First-principles data

With HSE06, we obtain for the hydrogen interstitial in cubic IrPS (P2₁3, cubic) a transition level above valence band (+1/-1) of 1.87 eV and a transition level below conduction band (+1/-1) of 0.84 eV.

Calculations on fluorine on the oxygen site in monoclinic GaCuOS (P2₁/c, monoclinic) (optimal growth conditions for forming the defect) with r²SCAN with HSE06 band edges yield a formation energy with Fermi level at valence band top (charge +1) of 0.94 eV and a formation energy with Fermi level at valence band top (charge -1) of 2.47 eV.

With r²SCAN+rVV10 with HSE06 band edges, we obtain for a vacant platinum site in monoclinic SnPt₂S₆ (C2/m, monoclinic) (optimal growth conditions for forming the defect) a formation energy with Fermi level in mid gap of 2.91 eV.

With r2SCAN, we obtain for the monoclinic Ti₃PbO₇(0 0 1) surface (P2₁/m, monoclinic) (O-terminated, with O and Ti beneath, from the bulk band edges) an electron affinity of 3.0 eV.

Calculations on aluminum on the hafnium site next to yttrium on the hafnium site in polar orthorhombic HfO₂ (Pca2₁, orthorhombic) with PBE0 (remark: the host may rearrange around Al_Hf–Y_Hf(+1)) yield a transition level above valence band (+1/0) of 0.89 eV.

With r²SCAN+rVV10 with HSE06 band edges, we obtain for a vacant bismuth site in anti-K2NiF4-type Bi₂Ca₄O an emission width at 300 K (electron capture at charge +2) of 0.31 eV.

Calculations on the Magnéli phase Ti₉O₁₇(0 0 1) surface (O-terminated, with Ti₂O beneath) with r²SCAN+U yield a mean surface energy of 1.29 J/m² and a mean tensile surface stress averaged over directions of 1.7 N/m.

With r²SCAN with HSE06 band edges, we obtain for the hydrogen interstitial in rhombohedral WMg₃O₆ (R-3, rhombohedral) (optimal growth conditions for forming the defect) a formation energy with Fermi level in mid gap of 0.13 eV.

Calculations on the orthorhombic TaMnBa₄O₈(1 1 1) surface (Cmmm, orthorhombic) (O-terminated, with 2 Ba beneath, from the bulk band edges) with HSE06 yield an electron affinity of 0.8 eV.

Calculations on the monoclinic Mo₃W₈Ta(0 0 1) surface (C2/m, monoclinic) (W₂Mo-terminated, with W₂Mo and TaW₂ beneath) with r2SCAN yield a work function of 4.7 eV.

Calculations on arsenic on the phosphorus site in alpha-ZnP₂ (8b lattice site, (x, y, z) = (0.18, 0.7, 0.44), growth limit where this defect forms most easily) with r²SCAN with HSE06 band edges yield a formation energy with Fermi level in mid gap of 0.11 eV.

With r2SCAN, we obtain for manganese on the gallium site next to the lithium interstitial in GaN a binding energy (positive if they attract) (Mn_Ga(+1) + Li_i(+1) → Mn_Ga–Li_i(+2)) of -0.28 eV, a binding energy (positive if they attract) (Mn_Ga(0) + Li_i(+1) → Mn_Ga–Li_i(+1)) of 0.15 eV and a binding energy (positive if they attract) (Mn_Ga(-1) + Li_i(+1) → Mn_Ga–Li_i(0)) of 0.65 eV.

Calculations on boron on the gallium site next to gallium on the arsenic site in GaAs with r2SCAN (remark: B_Ga–Ga_As(-2) can rearrange into a lower defect; B_Ga–Ga_As can rearrange into a lower defect) yield a lowest energy found relative to the nearest pair (charge -2, 4.7 Å apart) of 0.39 eV.

With r2SCAN, we obtain for the orthorhombic AlZnPt₂Ca₂(0 1 1) surface (Ibam, orthorhombic) (Pt-terminated, with Ca beneath) an outer atoms move out from slab middle (Pt) of -0.34 Å.

With r²SCAN+rVV10, we obtain for triclinic La(H₂PO₂)₃·H₂O (P-1, triclinic) a layer electron affinity of 0.74 eV, a layer thickness between outermost nuclei of 8.25 Å, a layer spacing in the crystal of 6.76 Å and a shortest contact between layers of 1.81 Å.

Calculations on the tetragonal ordered SnTe₀.₂Se₀.₈(1 3 0) surface (I4, tetragonal) (Sn₅TeSe₄-terminated, with Sn₅TeSe₄ beneath) with r²SCAN+rVV10 yield a surface energy of 0.3 J/m2.

With r²SCAN with HSE06 band edges, we obtain for aluminum on the magnesium site in orthorhombic Mg₅B₃O₉F (Pnma, orthorhombic) (4c site (0.08, 0.25, 0.0), most favorable growth conditions for this defect) a formation energy with Fermi level at valence band top (charge +1) of -3.41 eV and a formation energy with Fermi level at valence band top (charge -1) of 9.28 eV.

Calculations on the orthorhombic AlY₃C₃(0 0 1) surface (Pmma, orthorhombic) (C-terminated, with 2 Y beneath and, on the other side, terminated by 2 C, with Y beneath) with r²SCAN+rVV10 yield a mean surface energy of 1.67 J/m² and a mean tensile surface stress averaged over directions of 1.1 N/m.

With r2SCAN, we obtain for a neutral vacant oxygen site in monoclinic Al₂Y₄O₉ (in the oxygen-rich limit, 4e position at fractional coordinates 0.32, 0.72, 0.38) a formation energy of 6.1 eV.

Calculations on the tetragonal EuC₂(1 1 0) surface (I4/mmm, tetragonal) (EuC₂-terminated, with EuC₂ beneath) with r2SCAN yield a surface energy of 0.6 J/m2.

Calculations on gallium on the copper site in monoclinic Ga₃Cu₃Te₄Se₂ (C2, monoclinic) (4c position, (x, y, z) = (0.04, 0, 0.29)) with HSE06 (remark: further charges may be stable) yield a transition level above valence band (+2/0) of 0.70 eV and a transition level below conduction band (+2/0) of 0.61 eV.

With r²SCAN with HSE06 band edges, we obtain for tantalum on the bismuth site in triclinic TaBi₃O₇ (P-1, triclinic) (Wyckoff 2i, x = 0.49, y = 0.01, z = 0.76, growth conditions giving the defect its lowest formation energy) a formation energy with Fermi level at valence band top (charge +2) of -3.14 eV.

Calculations on a vacant sulfur site in 4H-SnS₂ (2a position (0, 0, 0.12), optimal growth conditions for forming this defect) with r²SCAN+rVV10 with HSE06 band edges (remark: further charges may be stable) yield a formation energy with Fermi level in mid gap of 1.14 eV.

Calculations on sulfur on the oxygen site in cubic La₂O₃ (Ia-3, cubic) with r²SCAN with HSE06 band edges (remark: further charges may be stable) yield a transition level above valence band (+4/+2) of 1.18 eV, a transition level below conduction band (+4/+2) of 3.74 eV, a transition level above valence band (+2/0) of 1.70 eV, a transition level below conduction band (+2/0) of 3.22 eV, a transition level above valence band (0/-1) of 4.45 eV and a transition level below conduction band (0/-1) of 0.47 eV.

Calculations on As vacancy in InAl2As3 (Cc) (site 4a at 0.14 0.09 0.39) with HSE06 (remark: further charges may be stable) yield a transition level above valence band (+3/+1) of 0.05 eV, a transition level below conduction band (+3/+1) of 1.98 eV, a transition level above valence band (+1/-1) of 1.05 eV, a transition level below conduction band (+1/-1) of 0.99 eV, a transition level above valence band (-1/-3) of 1.99 eV and a transition level below conduction band (-1/-3) of 0.04 eV.

Calculations on a vacant selenium site in rhombohedral ordered ZnTe₀.₅Se₀.₅ (R3m, rhombohedral) with HSE06 yield a transition level above valence band (+2/0) of 0.72 eV and a transition level below conduction band (+2/0) of 0.82 eV.

Calculations on a vacant germanium site in tetragonal MgAg₂GeS₄ (I-4, tetragonal) with HSE06 yield a transition level above valence band (+2/+1) of 0.98 eV and a transition level below conduction band (+2/+1) of 1.45 eV.

With HSE06, we obtain for the orthorhombic Cd₃TeS₂(0 1 0) surface (Fdd2, orthorhombic) (S-terminated, with Cd₂Te beneath, from the bulk band edges) an electron affinity of 4.5 eV.

Calculations on Se vacancy in AgAl3As2Se2 (P-4m2) with r²SCAN with HSE06 band edges yield a unpaired electrons (charge +2) of 0.00, a unpaired electrons (charge 0) of 0.00, a unpaired electrons (charge -1) of 1 and a unpaired electrons (charge -2) of 0.00.

With HSE06, we obtain for the tetragonal FeCuCa₂O₃Se(0 0 1) surface (P4/nmm, tetragonal) (terminated by half a layer of Cu, with Se beneath, from the bulk band edges) an electron affinity of 3.4 eV.

Calculations on a neutral vacant gold site in orthorhombic AuBa (Pnma, orthorhombic) (at the Au-rich extreme) with r2SCAN yield a unrelaxed formation energy of 1.61 eV.

With r²SCAN with HSE06 band edges, we obtain for cobalt on the magnesium site in tetragonal Mg₃SrSiN₄ (I4₁/a, tetragonal) (frac. coords [0.02, 0.41, 0.56], Wyckoff symbol 16f) a transition level above valence band (+2/+1) of 0.37 eV, a transition level below conduction band (+2/+1) of 3.39 eV, a transition level above valence band (+1/0) of 1.31 eV, a transition level below conduction band (+1/0) of 2.46 eV, a transition level above valence band (0/-1) of 2.67 eV and a transition level below conduction band (0/-1) of 1.09 eV.